Calculated properties

Formula & Symmetry & Case & Theory & Remark & Result \\
\hline
phosphosilicate glass (PSG) with P:Si = 1:8 (Si₃₂P₄O₇₄ model) & - & reaction Si-O + CH3OH → Si-OCH3 + H-O of one molecule with one Si-O bond, single site chosen for a low-energy TS and product: bond length 1.63 Å, Si under attack bound to 4 O, departing O bound to 2 Si with a bond angle of 126° & transition-state theory on r²SCAN+rVV10 & not checked against measurements; the glass is a bond-switching model; no tunnelling or back reaction & log10 of the pre-exponential factor in s⁻¹ at 25 °C, including the zero-point contribution 13.1; lg k at 400 °C (rate constant k in s⁻¹, reactant molecule already beside the bond) 6.9; log10 per-bond rate (s⁻¹, equilibrated with 1 bar of gas, 400 °C) 2.3; log10 of the pre-exponential factor in s⁻¹ at 400 °C, including the zero-point contribution 12.2; lg k at 900 °C (rate constant k in s⁻¹, reactant molecule already beside the bond) 8.9; log10 per-bond rate (s⁻¹, equilibrated with 1 bar of gas, 900 °C) 3.2 \\
tantalum mononitride (TaN) & P6̄2m & point defect Zr_Ta, most stable of the symmetry-inequivalent sites, chemical-potential limits from the pure elements or the onset of spontaneous vacancies, other compounds neglected & PBEsol on r²SCAN geometries & not checked against measurements; may not be converged with the cell's size & dissolution energy of Zr from bulk Zr (Ta-rich) -1.37 eV; dissolution energy of Zr from bulk Zr (N-rich) -4.06 eV \\
I adsorbed on clean InP(110), coverage 12.2 nm⁻² & - & reaction HI(g) → I(surface) + 1/2 H2(g), surface unit cell of 1.47 nm² & RPBE//r²SCAN+rVV10 & r2SCAN+rVV10 missed its lab check on metals; a lower structure may exist; a rebuilt layer, which a real surface needn't reach & mean differential reaction energy over the range from zero to this coverage -0.40 eV \\
hexagonal gallium(III) nitride & - & point defect Ptᵢ, charge +3, spin 1/2, about C1 symmetry, nucleus: Pt with 6 N at 2.05 to 2.40 Å and 4 Ga at 2.40 to 2.71 Å, part of the defect and with the most spin & PBEsol on HSE06 geometries & this charge is never the stable one & ∫(ρ↑ − ρ↓) dV over the atom's Voronoi cell 0.418 electrons \\
the aqueous cleavage of the Ge-O bond of Ge(OH)3-OGe(OH)3 (a cluster model of GeO2) by H3PO4 & - & 2 further explicit waters, etchant at 1 mol/L, associative path & B3LYP-D4/C-PCM & this method missed its lab check & free-energy increase ΔG at 25 °C between the two states identified by ωB97M-V as setting the barrier 15.8 kJ mol⁻¹ \\
titanium mononitride (TiN) & Fm3̄m & (111) surface, terminated by titanium atoms,, unreconstructed surface & RPBE on rescaled PBEsol geometries & not checked against measurements & surface formation energy (chemical potentials midway between the pure elements' limits) 3.14 J/m² \\
α-cristobalite SiO₂(101) surface with a single-silanol density of 4.9 nm⁻² & - & reaction O-MoCl4* + H2O2 → O-MoCl3(OOH)* + HCl (co-reactant's ligand exchange; following O-H* + MoCl5 → O-MoCl4* + HCl; the grafted Mo is bonded to one O of the surface), surface cell area 1.63 nm² & HSE06-D3(BJ)//r²SCAN+rVV10 & r2SCAN+rVV10 missed its lab check on barriers; a lower path may exist; other bonds change too; the saddle may be that of another motion & activation energy of the reverse reaction starting from the adsorbed products 0.28 eV; max(Ej − Ei) over all states i and later states j of the reaction path, including the desorbed state 1.11 eV \\
a regular Si-Si bond near the interface of SiO2 on Si0.5Ge0.5(001) strained to Si & - & 1.6 Å into the Si0.5Ge0.5 from interface 1, total charge 0, reaction: Si-Si + NH3 → Si-NH2 + H-Si & RPBE & one path at one site in one model; an end point may not be fully relaxed; not checked against measurements & ETS − EFS 1.53 eV \\
O vacancy near the interface of La-doped HfO₂/SiO₂ on Si(001) & - & 4.8 Å into the amorphous HfO2 from interface 2, the first interface of SiO2 with HfO2, total charge 0, reaction: the O vacancy + H2 → 2 H on its cations & HISS & one path at one site in one model; not checked against measurements & ETS − EFS 2.55 eV \\
SiH₂I₂* dissociation to SiH₂I* + I* on the Co/Si termination of CoSi(100), Cp-precovered at 1.9 nm⁻² & - & 1.56 nm² surface supercell & optB88-vdW//rev-vdW-DF2 & not checked against measurements; it may split as it lands & reaction energy E_rxn, non-interacting separate adsorbates -0.38 eV \\
a-InGaZnO₄ at a low density of 5.24 g/cm³ & - & O atom (of those within 4 Å) whose 1s level changes most at an O vacancy (charge 0) & LAK on r²SCAN geometries & such values missed their lab check; a learned potential made the glass; some sites aren't minima in HSE06; some sites include a lasting rearrangement of the glass & mean magnitude of the nuclear quadrupole coupling constant C_Q of ¹⁷O over the 8 sites bonded to 1 In, 1 Ga and 1 Zn 4.21 MHz \\
first intermediate in the aqueous cleavage of the Si-Si bond of SiH(OSiH3)(SiH3)-SiH3 (a cluster model of silicon's native oxide) by OH⁻ with N(CH3)4⁺ & - & 3 further explicit waters, etchant at 1 mol/L, its parts already together, associative path; at this point: adduct & B3LYP-D4/C-PCM & - & silicon–silicon separation along the bond to the leaving group 2.357 Å \\
amorphous HfSiO₄ network & - & reaction Si-O + CH3OH → Si-OCH3 + H-O of one molecule with one Si-O bond, lowest obtained in a survey of bonds of the same type & PBE0-D3(BJ) on r²SCAN+rVV10 geometries & the same calculation in r2SCAN+rVV10 missed its lab check on reaction energies; a learned potential made the glass; the search is unsure in glasses with a metal & reaction energy ΔE referenced to the isolated molecule and the bare glass, negative if favorable -0.93 eV \\
gas-phase ligand exchange Ni(CH2CHCH2)Cp + In(CH3)3 → Ni(CH3)Cp + In(CH2CHCH2)(CH3)2 & - & - & ωB97X-D3(BJ) & - & Ni-C bond length in the first product (bond formed by the reaction) 1.95 Å; Mayer bond order (MBO) of the newly formed Ni–C bond in the first product 1.05; Hirshfeld charge of Ni in the first product 0.28 e; length of the newly formed In–C bond in the second product 2.18 Å; BO_Mayer(In–C) of the new bond in product 2 1.17; Hirshfeld charge on In in the second product 0.56 e \\
reaction C6H6* → cyclo[CCHCHCHCHCH]* + H* on Si-terminated Mo3Si(110) precovered with 17.7 Si per nm² & - & 1.35 nm² surface supercell & RPBE//rev-vdW-DF2 & the search may have missed a lower arrangement of the layer; the reactant is unbound in this method, so this means little & ETS − EIS, with the adsorbed reactant as initial state 0.91 eV \\
reaction N2* → 2 N* on Al/Cu-terminated θ-CuAl2(101) & - & - & harmonic transition-state theory on rev-vdW-DF2 & this method missed its lab check on barriers & lg(k_fwd/s⁻¹) at 200 °C 5.3; lg(k_fwd/s⁻¹) at 300 °C 5.9; lg(k_fwd/s⁻¹) at 400 °C 6.4; log10 of the fraction of gas-phase collisions with the surface that lead to reaction at 300 °C -6.5 \\
the aqueous cleavage of the In-O bond of In(OH)2(H2O)-OIn(OH)2(H2O) (a cluster model of In2O3) by two HF & - & 3 further explicit waters, etchant at 1 mol/L, its parts already together, a path on which the metal first binds the new group & ωB97M-V/C-PCM//B3LYP-D4 & this method missed its lab check; the change with temperature is unreliable; the metal has fewer neighbors than in many solids, so may react far more easily than its film; the metal may hold too few waters; ωB97M-V's barriers on metals are below measured ones; forms with a further bridge, which can be much lower, were left out & base-10 logarithm of the per-bond Eyring rate in s⁻¹ at 80 °C and a pre-associated etchant concentration of 1 mol L⁻¹ 5.6 \\
Nb3Al & Pm-3n & free-standing 1.01 nm thick (110) film, 11 atomic layers, both faces Nb-terminated and cut 0.92 Å above the next Al layer, 300 K, current along [001], by projection on atomic spheres & r2SCAN & magnetic here, unlike the bulk, perhaps spuriously; functionals differ widely on its moments; another spin state competes & fraction of the ballistic conductance carried by layer 1 from the top (Nb) 14.6 %; fraction of the ballistic conductance carried by layer 2 from the top (Al) 0.8 %; fraction of the ballistic conductance carried by layer 3 from the top (Nb) 11.8 %; fraction of the ballistic conductance carried by layer 4 from the top (Nb) 10.1 %; fraction of the ballistic conductance carried by layer 5 from the top (Nb) 12.4 %; fraction of the ballistic conductance carried by layer 6 from the top (Al) 0.5 % \\
SnS2 & P-3m1 & (0001) surface, 1T polytype, 17.9 Å slab, relaxed in the 1×1 cell, cut between atomic planes 3.03 Å apart, with S outermost on both sides, for the outermost S atom & r²SCAN+rVV10 & - & z − z_bulk (z along the outward surface normal) 0.00 Å; displacement parallel to the surface from the ideal bulk site 0.00 Å; Bader charge -0.84 e; d_min(S-Sn) 2.572 Å \\
amorphous In-Ga-Zn-O (In:Ga:Zn = 2:3:1) & - & O atom (of a hydroxyl; neighbours Ga at 1.87 Å (which has 4 O), Ga at 2.26 Å (5 O), In at 2.32 Å (6 O); H at 0.993 Å; 0.99 Å from the defect) at interstitial H (charge +1; as a hydroxyl; nearest metals Zn at 2.3 Å, Zn at 2.4 Å, Ga at 2.4 Å, Ga at 2.5 Å and In at 3.0 Å) & LAK ΔSCF on r²SCAN geometries & a learned potential made the glass; without the cell's charged background, about 0.2 eV higher per unit of positive charge & O 1s core-level binding energy shift relative to the O average in the defect-free film 1.46 eV \\
2H-molybdenum(IV) sulfide & P6₃/mmc & (Re_Mo–V_Mo) defect complex, 2H polytype, at the measured lattice, charge -1, atom: S with 1 S at 2.04 Å, 1 Re at 2.39 Å and 1 Mo at 2.41 Å, 1.7 Å from the defect & r2SCAN & - & ground-state Bader charge of S -0.18 e; S Bader charge variation ΔQ with respect to the perfect lattice 0.44 e \\
gas-phase formation of SnH₃Cl and HCl from SnH₂Cl₂ and H₂ by protonolysis & - & - & transition-state theory with Eckart tunneling on PBE0-D3(BJ)//ωB97X-D3(BJ) & the same calculation in ωB97M-V missed its lab check on rates & log10 of the high-pressure-limit rate constant (cm³ molecule⁻¹ s⁻¹) at 100 °C -34.0; log10 of the high-pressure-limit rate constant (cm³ molecule⁻¹ s⁻¹) at 200 °C -29.3; log10 of the high-pressure-limit rate constant (cm³ molecule⁻¹ s⁻¹) at 300 °C -26.2; log10 of the high-pressure-limit rate constant (cm³ molecule⁻¹ s⁻¹) at 400 °C -24.0 \\
gaseous GeMe(NH2) & - & name: amido(methyl)germanium & binary-encounter-Bethe (BEB) theory on G0W0 levels//ωB97X-D3(BJ) & this method missed its lab check & peak total electron-impact ionisation cross-section 10.1 Å² \\
clean α-Al₂O₃(11̄02) surface & - & etch step CH2F2(g) → CH2F (on 1 Al and 1 O) + F (on 1 Al) (CH2F2 breaking its C-F bond), 1.22 nm² supercell & r²SCAN+rVV10 & charges from the smooth valence density & q_Bader(TS) summed over the atoms from the gas -0.17 e; sum of the Bader charges of the atoms from the gas phase (products adsorbed) -0.30 e \\
wurtzite aluminum nitride & - & (Sc_Al–V_N) defect complex, charge -1, spin 1, about Cs symmetry, nucleus: Sc with 3 N at 2.11 to 2.16 Å, part of the defect and with the most spin & DD-PBE0 on HSE06 geometries & transition-metal guests' couplings missed their lab check; the orbital term is left out, and may be large & ⁴⁵Sc isotropic hfc constant 10.1 MHz; ⁴⁵Sc dipolar hyperfine coupling constant T (A∥ = a_iso + 2T) 5.54 MHz \\
SiHCl2 adsorbed on Si-terminated tetragonal WSi2(112) precovered with 4.8 CH3 per nm² & - & 1.24 nm² cell & r²SCAN+rVV10//rev-vdW-DF2 & the same calculation in rev-vdW-DF2 missed its lab check on clean surfaces; the surface itself rearranges; the layer rearranges into a higher form than its reference, and a lower one may exist & formation energy w.r.t. HCl(g) + SiH₄(g) + H₂(g) -1.90 eV \\
amorphous InGaO_x (In/Ga = 1/5) & - & O atom (bonded to 1 In and 2 Ga; 2.92 Å from the defect) at an O vacancy with one H 4.1 Å away (charge +1; as H on metal; the missing O was bonded to 3 Ga; the metals nearest to the vacant site are Ga at 2.2 Å, Ga at 2.6 Å, Ga at 2.9 Å, Ga at 3.1 Å and Ga at 3.1 Å) & LAK on r²SCAN geometries & such values missed their lab check; a learned potential made the glass & oxygen-17 quadrupolar coupling C_Q 5.28 MHz \\
amorphous In-Ga-Zn-O (In:Ga:Zn = 3:2:1) & - & O atom (bonded to 1 In and 2 Ga; to 2 In and 2 Ga without the defect; 3.88 Å from the defect) at an O vacancy (charge 0; the missing O was bonded to 1 In and 2 Ga; nearest metals In at 1.7 Å, Ga at 1.8 Å, Ga at 2.6 Å, Ga at 3.1 Å and In at 3.8 Å) & LAK on r²SCAN geometries & such values missed their lab check; a learned potential made the glass & oxygen-17 quadrupolar coupling C_Q 3.67 MHz \\
reaction Ru(acac)2(CO)2* + O* → Ru(CH3C(O)CHC(CH2)O)(acac)(CO)2* + OH* on Ru(0001) precovered with 7.5 O per nm² & - & 1.59 nm² cell, acac: acetylacetonate & rev-vdW-DF2 & this method missed its lab check on clean surfaces' barriers; the clean surface's cell may differ in width & ΔETS relative to the clean surface (gas-phase reference for both) 1.51 eV \\
the gas-phase ligand exchange Cu(iPr-amd) + SiH2Cl2 → CuH + SiHCl2N(C(CH3)(NCH(CH3)2))(CH(CH3)2) & - & iPr-amd: N,N'-diisopropylacetamidinate & ωB97M-V//ωB97X-D3(BJ) & not checked against measurements & ΔH‡ (298 K, singlet path, vs. separated reactants) -5.8 kJ mol⁻¹ \\
amorphous GaZnO_x (Ga/Zn = 1/5) & - & Zn atom (bonded to 4 O; 3.47 Å from the defect) at an O vacancy holding one H (charge -1; as H on metal; the missing O was bonded to 1 Ga and 3 Zn; nearest metals Ga at 1.6 Å, Zn at 1.8 Å, Zn at 2.1 Å, Zn at 2.7 Å and Ga at 3.2 Å) & r2SCAN & not checked against measurements; a learned potential made the glass; metals trap two of the electrons, and in HSE06 such forms are almost never as stable as charge +1; without the cell's charged background, about 0.2 eV higher per unit of positive charge; with the core hole its sign may differ & initial-state ΔBE(Zn 1s) vs. the Zn mean in the defect-free film -0.07 eV; initial-state contribution to the Zn 1s binding energy shift, referenced to the same atom with no defect present 0.02 eV \\
GaP (F-43m) at 6.25% Si occupancy of the P site (1.5×10²¹ Si atoms per cm³) & - & neutral dopants in a periodic supercell, undoped r2SCAN lattice parameters, without SOC & TASK on r²SCAN geometries & not checked against measurements & dopant scattering strength for holes 0.29 eV from the band edge at scattering vector 0.81 Å⁻¹, as rms matrix element times cell volume 130 eV Å³ \\